Calculated properties

Calculations on Al2Pd4La (space group I4/mmm, no. 139) with PET-OMat-S (machine-learned potential) yield a shear modulus (Hill average) of 32.61 GPa, a Young's modulus (Hill average) of 89.62 GPa, an elastic constant C11 of 187.3 GPa, an elastic constant C12 of 111.0 GPa, an elastic constant C13 of 67.93 GPa and an elastic constant C33 of 200.9 GPa. Calculations on a Ge dopant on an In site in Al3InB2P6 (space group P1, no. 1) (1 out of 4) with HSE06 yield a computed widest gap near the Fermi level of 1.285 eV and a computed gap between filled and empty levels of 0.000 eV.